{"formula": "tetragonal NiAg₂Zn₅", "sg": "I4/mmm", "case": "(100) facet, film 4.0 angstroms in thickness", "xc": "r2SCAN meta-GGA", "surface energy [J/m²]": 1.1}